Calculated properties

## interstitial hydrogen in the asymmetric Σ75 52.2° grain boundary (3 -4 0)/(2 -11 10) of body-centred cubic molybdenum, ML-potential energy ranking 2 of 210 (1 = lowest energy), solute loading 0.67 atoms per nm²
PBEsol + Landauer transport results
remark: the same calculation in r2SCAN missed its lab check on pure metals' clean boundaries
specific resistance added to the clean boundary's: 0.010 fΩ m²
specific resistance: 0.916 fΩ m²
mean electron reflection probability (incident from the (3 -4 0) grain): 53.0 %
mean electron reflection probability (incident from the (2 -11 10) grain): 52.3 %
Landauer conductance per area: 0.5751 ×10¹⁵ S/m²